* In4OSTe4 (Imm2, no. 44): DFT (r2SCAN) (remark: doubtful: the cell and its end members may not have kept one structure) mixing energy relative to In2STe2 and In2OTe2 in the I41md structure 0.812 meV/atom